Computed values

When the etch step (*N)2(*NH)Ge(NH2) + HCl(g) → (*N)2(*NH)GeCl + NH3(g) (HCl replacing NH2; Ge in place of the reacting Si atom) on β-Si3N4(0001) with 6.0 × 10¹⁴ NH2/cm² and 6.0 × 10¹⁴ NH/cm² (1.50 nm² supercell) is calculated with HSE06-D3(BJ)//r²SCAN+rVV10 with a CCSD(T) cluster correction (remark: r2SCAN+rVV10 missed its lab check on barriers; a higher saddle may lie on the way; the saddle covers only a later part of the step), the transition state energy E_TS referenced to the free reactants is 0.52 eV. We ran r2SCAN on cleavage on the (0001) plane of SiC (P63mc) (6H polytype, cut between atomic planes 1.89 Å apart, with Si outermost on one side and C on the other) (remark: may depend on the slab's thickness) and found that its energy per unit area to pull the two halves far apart without relaxation is 7.485 J m-2.